Simulation summary

crystal & system & theory & remark & result \\
\hline
two H sitting in one O vacancy of amorphous In-Ga-Zn oxide having In:Ga:Zn = 2:1:2 & - & HISS & a learned potential made the glass; not checked against measurements & standard deviation of the (+2/0) charge transition level over sites 0.11 eV; σ of ε(+2/0) over sites, after any downhill hop at each charge 0.14 eV \\
EtI adsorbed on amorphous SiO2 with 4.1 OH per nm² & molecular adsorption, coverage 0.69 nm⁻² & ωB97M-V//r2SCAN+rVV10 & the same calculation in r2SCAN+rVV10 missed its lab check; one small patch, and a learned potential made the glass; the surface is metastable, as it has a lower form & ΔE_ads (negative means binding) -0.76 eV \\